{"formula": "gaseous ZrMe(OMe)⁺", "case": "cation of: methoxo(methyl)zirconium", "xc": "ωB97M-V//ωB97X-D3(BJ)", "ground-state spin multiplicity": 2}
{"formula": "zinc-blende SiGe", "sg": "F-43m", "case": "vacancy of Ge, an ordered alloy, charge -2, spin 1, about D2d symmetry, nucleus: Si with 4 Ge at 2.40 to 2.44 Å, 4.24 Å from the atom with the most spin, mean of 4 alike", "xc": "HSE06 hybrid DFT", "remark": "a lower, rearranged state exists; the state is in doubt", "net spin on the atom (in its Voronoi cell) [electrons]": 0.039, "net s spin on the atom (in its PAW sphere) [electrons]": 0.004, "net p spin on the atom (in its PAW sphere) [electrons]": 0.014, "net d spin on the atom (in its PAW sphere) [electrons]": 0.001}
{"formula": "IGZO (InGaZnO4)", "sg": "P2/m, monoclinic", "case": "Cr_Ga, Ga and Zn ordered in rows, charge +2, spin 1/2, about Cs symmetry, nucleus: O with 1 Cr at 1.63 Å and 2 Zn at 2.16 Å, 1.63 Å from the atom with the most spin", "xc": "DD-PBE0 on HSE06 geometries", "isotropic ¹⁷O hyperfine coupling a [MHz]": 7.63, "axial ¹⁷O hyperfine coupling b (A∥ = a + 2b) [MHz]": 6.83, "quadrupole coupling eQVzz/h of ¹⁷O [MHz]": -1.94, "net spin on the atom (in its Voronoi cell) [electrons]": -0.099}
{"formula": "amorphous Ga-Zn oxide (Ga:Zn = 5:1)", "case": "Ga atom (with a share of the trapped electrons; neighbours O at 1.90, 1.98 and 1.98 Å; nearest metal Ga at 2.58 Å; 1.62 Å from the defect) at an O vacancy (charge 0; the missing O was bonded to 2 Ga and 1 Zn; nearest metals Ga at 1.6 Å, Ga at 1.8 Å, Zn at 2.5 Å, Ga at 3.0 Å and Ga at 3.3 Å)", "xc": "r2SCAN meta-GGA", "remark": "a learned potential made the glass", "gain of s electrons in the atom's sphere (relative to the same atom without the defect)": 0.12}
{"formula": "adsorbed SiN on Ir(211)", "xc": "r²SCAN+rVV10//rev-vdW-DF2", "remark": "the same calculation in rev-vdW-DF2 missed its lab check", "formation energy (against NH3(g), SiH4(g) and H2(g)) [eV]": -1.83}
{"formula": "bare W(110)", "case": "Cl atom (in Cl3MoO; bonded to Mo, and to 2 W of the surface) of the adsorbed product of the step MoOCl4 → MoOCl3* + Cl*, coverage 0.88 per nm²", "xc": "PBEsol ΔSCF on r²SCAN+rVV10 geometries", "remark": "not checked against measurements; not fully relaxed in its magnetic state; the product may have lower forms", "core-level Cl 2p3/2 binding-energy shift (relative to Cl bonded to Mo in gaseous MoOCl4, after adding the adsorbate-free surface's work function) [eV]": -1.65}
{"formula": "amorphous In-Zn-O with In:Zn = 1:3", "case": "In atom (neighbours O at 2.00, 2.07, 2.11, 2.23 and 2.24 Å; nearest metal In at 3.18 Å; 3.2 Å from the defect) at interstitial H (charge 0; as H on metal; nearest metals Zn at 1.7 Å, Zn at 1.8 Å, Zn at 2.8 Å, Zn at 2.9 Å and In at 2.9 Å)", "xc": "HSE06 on r²SCAN geometries", "remark": "a learned potential made the glass; the structure isn't a minimum in HSE06; this form is never the stable one in HSE06", "net s spin on the atom (in its PAW sphere) [electrons]": -0.001, "net p spin on the atom (in its PAW sphere) [electrons]": -0.001, "net d spin on the atom (in its PAW sphere) [electrons]": 0.000}
{"formula": "Ge–O bond cleavage in GeCl3-OGeH3 (a cluster model of GeO2) by HCl in aqueous solution", "case": "3 additional explicit water molecules, 1 M preassociated etchant, associative pathway", "xc": "ωB97M-V/SMD//B3LYP-D4", "remark": "this method missed its lab check", "gas-phase electronic part of the Gibbs energy barrier at 25 °C [kJ/mol]": -88.3, "continuum solvation part of the Gibbs energy barrier at 25 °C [kJ/mol]": 83.8, "zero-point part of the Gibbs energy barrier at 25 °C [kJ/mol]": 5.3, "thermal enthalpy part of the Gibbs energy barrier at 25 °C [kJ/mol]": 4.9, "entropic (-TΔS) part of the Gibbs energy barrier at 25 °C [kJ/mol]": 46.3}
{"formula": "the gas-phase reaction AuMe(PMe3) → AuMe + PMe3", "xc": "r²SCAN-D4//PBE0-D3(BJ)", "remark": "this method missed its lab check", "bond dissociation enthalpy at 298 K [kJ/mol]": 198.1}
{"formula": "Ru(0001) (clean surface)", "case": "surface Ru atom (bonded to 9 Ru, and to Cl and Ti of the adsorbate; 0.1 Å above the adsorbate-free surface's top heavy atom) beside the adsorbed product of the step TiCl2* → TiCl* + Cl* (earlier: TiCl4 dissociates at its bond to Cl, then the fragment gives Cl to the face), surface coverage 0.99 nm⁻²", "xc": "r²SCAN on r²SCAN+rVV10 geometries", "remark": "the product may have lower forms", "Bader charge of Ru (ground state) [e]": -0.12, "Bader charge of Ru (with the core hole, counting its charge) [e]": -0.36}
{"formula": "amorphous oxide with a metal composition of In:Ga:Zn = 2:3:1", "case": "Zn atom (bonded to 4 O; 3.48 Å from the defect) at an O vacancy (charge +2; the missing O was bonded to 1 In and 2 Ga; nearest metals Ga at 2.2 Å, In at 2.3 Å, Ga at 2.4 Å, Ga at 3.4 Å and Zn at 3.5 Å)", "xc": "LAK on r²SCAN geometries", "remark": "such values missed their lab check; a learned potential made the glass", "quadrupole coupling C_Q of ⁶⁷Zn [MHz]": 29.6}
{"formula": "aqueous-phase attack of the HF2⁻ ion that cleaves the Si–N bond of Si(NHSiH3)(NH2)2-NH2 (a cluster representing silicon nitride)", "case": "1 M etchant, 3 more waters treated explicitly, associative channel, distinct from the lowest-lying path found", "xc": "ωB97M-V/C-PCM//B3LYP-D4", "remark": "this method missed its lab check; ωB97M-V's Si-N barriers are far below those from measured etch rates", "Gibbs energy barrier at 25 °C (largest rise from the reactants or any minimum reached first) [kJ/mol]": 54.1}
{"formula": "Rh(C2H4)2Cp adsorbed on Rh(111)", "xc": "r²SCAN+rVV10//rev-vdW-DF2", "remark": "the same calculation in rev-vdW-DF2 missed its lab check on binding energies; the slab's lower magnetic state isn't used", "harmonic free energy of adsorption at 10 Pa (200 °C) [eV]": -0.47, "harmonic free energy of adsorption at 10 Pa (300 °C) [eV]": -0.19, "harmonic free energy of adsorption at 10 Pa (400 °C) [eV]": 0.07}
{"formula": "La6Ge3I5", "sg": "C2/m, monoclinic", "case": "r2SCAN-optimized geometry with lattice parameters b < c < a", "xc": "r²SCAN + spin-orbit coupling + Boltzmann transport with a constant mean free path", "remark": "not checked against measurements; without dispersion, so weakly bound layers or chains may lie too far apart", "transverse orbital magnetoresistance Δρ/ρ (averaged over three axes, with field times mean free path at 100 T nm) [%]": 2.8, "transverse orbital magnetoresistance Δρ/ρ (averaged over three axes, with field times mean free path at 1000 T nm) [%]": 75, "longitudinal orbital magnetoresistance Δρ/ρ (averaged over three axes, with field times mean free path at 100 T nm) [%]": 0.94, "longitudinal orbital magnetoresistance Δρ/ρ (averaged over three axes, with field times mean free path at 1000 T nm) [%]": 13}
{"formula": "gas-phase ion-pair formation e⁻ + Ru(NMe2) → Ru⁺ + NMe2⁻ + e⁻", "xc": "ωB97M-V//ωB97X-D3(BJ)", "remark": "not checked against measurements; an atom's spin-orbit lowering may be too small", "thermochemical threshold energy at 0 K [eV]": 8.74}
{"formula": "c-boron nitride", "case": "vacant N lattice site, [defect] = 1×10²⁰ cm⁻³, q = +3, ignoring scattering from mobile carriers", "xc": "HSE06 (partly with r²SCAN force constants) + T-matrix and Boltzmann transport", "remark": "the same calculation in r2SCAN missed its lab check on dopants that give free carriers; the defect's scattering is probably a little low; a lower structure may have been missed; this charge state may not be the stable one", "reduction of the lattice thermal conductivity at 300 K [%]": 68, "added thermal resistivity at 300 K [m K/kW]": 2.3}
{"formula": "sinoite (disilicon dinitride oxide)", "case": "Nb_Si", "xc": "HSE06 hybrid DFT", "remark": "this method missed its lab check on levels", "emission width at 300 K (electron capture at charge +1) [eV]": 0.76}
{"formula": "the gas-phase protolysis TaBr5 + HCOOH → Ta(HCOO)Br4 + HBr", "xc": "ωB97X-D3(BJ)", "Ta-Br distance (reacting bond in the first reactant) [Å]": 2.46, "Ta-Br Mayer bond order (reacting bond in the first reactant)": 1.15, "Hirshfeld charge on the Ta in the first reactant [e]": 0.48, "H-O distance (reacting bond in the second reactant) [Å]": 0.97, "H-O Mayer bond order (reacting bond in the second reactant)": 0.95}
{"formula": "gas-phase dissociative electron attachment e⁻ + Ru(allyl)Br(CO)3 → RuBr(CO)3⁻ + allyl", "xc": "ωB97M-V//ωB97X-D3(BJ)", "remark": "not checked against measurements", "thermochemical threshold energy at 0 K [eV]": -0.05}
{"formula": "the gas-phase dissociative electron attachment e⁻ + IrS3 → IrS2 + S⁻", "xc": "ωB97M-V//ωB97X-D3(BJ)", "remark": "not checked against measurements; spin-contaminated", "thermochemical threshold energy at 0 K [eV]": 1.50}
{"formula": "the gas-phase oxidative addition Ir(CH2CHCH2)(CO)2 + SiH2Cl2 → IrH(CH2CHCH2)(SiHCl2)(CO)2", "xc": "ωB97X-D3(BJ)", "Hirshfeld charge on the Ir in the first reactant [e]": 0.00, "Si-H distance (reacting bond in the second reactant) [Å]": 1.47, "Si-H Mayer bond order (reacting bond in the second reactant)": 0.94, "Hirshfeld charge on the Si in the second reactant [e]": 0.35}
{"formula": "amorphous In-Ga-Zn oxide (In:Ga:Zn = 1:1:4)", "case": "O atom (bonded to 4 Zn; to 3 Zn without the defect; 3.21 Å from the defect) at interstitial H (charge -1; as a hydroxyl; nearest metals In at 2.5 Å, Zn at 2.7 Å, Zn at 2.7 Å, Zn at 2.7 Å and Zn at 2.7 Å)", "xc": "r2SCAN meta-GGA", "remark": "not checked against measurements; a learned potential made the glass; metals trap two of the electrons, and in HSE06 such forms are almost never as stable as charge +1; includes a lasting rearrangement of the glass; without the cell's charged background, about 0.2 eV higher per unit of positive charge; with the core hole its sign may differ", "initial-state O 1s binding-energy shift (relative to its element's mean in the defect-free film) [eV]": -0.58, "initial-state O 1s binding-energy shift (relative to the same atom without the defect) [eV]": -0.07}
{"formula": "monoclinic hafnium oxide", "case": "Li_i, defect charge +1, conc. 1E20 cm-3, w/o free-carrier scattering, directional avg.", "xc": "PBEsol (partly with r²SCAN force constants) + T-matrix and Boltzmann transport", "remark": "the same calculation in r2SCAN missed its lab check on dopants that give free carriers; the defect's scattering is probably a little low; the host's anharmonic force constants fit less well than usual", "reduction of the lattice thermal conductivity at 300 K [%]": 8.4, "added thermal resistivity at 300 K [m K/kW]": 7.0}
{"formula": "SiFI2 → SiI2 + F (gas phase)", "xc": "r²SCAN-D4//ωB97X-D3(BJ)", "remark": "not checked against measurements", "bond dissociation energy at 0 K [eV]": 4.91}
{"formula": "4H-SiC", "sg": "P63mc", "case": "interstitial B, net spin 0 μB at charge +3 and 1 μB at charge +2, in a metastable form at charge +2", "xc": "r2SCAN meta-GGA", "remark": "one vibration describes it poorly; such barriers missed their lab check, and real ones can be far lower", "classical capture barrier from the configuration-coordinate curves (hole capture at charge +2) [eV]": 0.00}
{"formula": "reaction Si(CH3)(N(CH3)2)* → N(CH3)2* + SiCH3* on Mo(110)", "xc": "harmonic transition-state theory on rev-vdW-DF2", "remark": "this method missed its lab check on barriers", "log10 of the forward rate constant in s⁻¹ (200 °C)": 10.6, "log10 of the forward rate constant in s⁻¹ (300 °C)": 11.0, "log10 of the forward rate constant in s⁻¹ (400 °C)": 11.3, "log10 of the backward rate constant in s⁻¹ (300 °C, per site at unit coverages)": 5.2}
{"formula": "HfF4 (amorphous)", "case": "reaction HfI3* + F* + HI(g) → HfI4* + HF(g) at a top Hf atom (originally bonded to 6 F), lateral cell area of 1.39 nm²", "xc": "rev-vdW-DF2//r²SCAN+rVV10", "remark": "not checked against measurements; a state may be metastable; one site of one small amorphous model", "reaction energy of the ligand's uptake [eV]": 1.02}
{"formula": "molybdenum interstitial embedded in the layer of an unsupported 2H-WSe2 monolayer", "xc": "r²SCAN+rVV10", "remark": "the same atoms are lower as another defect; not checked against measurements", "binding energy of the free neutral atom to the sheet (positive if bound) [eV]": 0.83}
{"formula": "SiBrI3 on tetragonal MoSi2(112) with Si termination", "xc": "optB88-vdW//rev-vdW-DF2", "remark": "the same calculation in rev-vdW-DF2 missed its lab check", "adsorption energy (negative if bound) [eV]": -0.95, "formation energy (against HBr(g), SiH4(g), HI(g) and H2(g)) [eV]": -3.76}
{"formula": "the reaction 3 Mo(PF3)6(g) + SiH3CH3(g) → Mo3Si(s) + 18 PF3(g) + H2(g) + CH4(g)", "xc": "r²SCAN+rVV10//rev-vdW-DF2", "remark": "this method missed its lab check, putting depositions too far uphill", "electronic reaction energy [eV]": 11.30, "reaction free energy with each gas at 1 bar (200 °C) [eV]": -2.29, "reaction free energy with each gas at 1 bar (300 °C) [eV]": -4.86, "reaction free energy with each gas at 1 bar (400 °C) [eV]": -7.37}
{"formula": "acetylacetone (enol) adsorbed on GaN(0001), with NH2 on three in four of the top Ga atoms and NH3 on the rest", "case": "molecular adsorption, coverage 0.95 nm⁻²", "xc": "r²SCAN+rVV10", "remark": "the slab has an unscreened polarization field", "shortest nonbonded distance from adsorbate O to surface H [Å]": 2.57}
{"formula": "H_i at the a-SiO2/a-InGaZnO4 interface (model no. 2)", "case": "distance to interface 2 = 0.9 Å, in a-SiO2, CN(O) = 1 at q = +1, CN(Zn) = 1 at q = -1", "xc": "HISS", "remark": "one site in one model; one charge is only metastable; its depth differs with its charge; the same calculation in HSE06 missed its lab check", "transition level above valence band of amorphous InGaZnO4 (+1/0) [eV]": 5.88, "transition level above valence band of amorphous InGaZnO4 (+1/-1) [eV]": 4.00}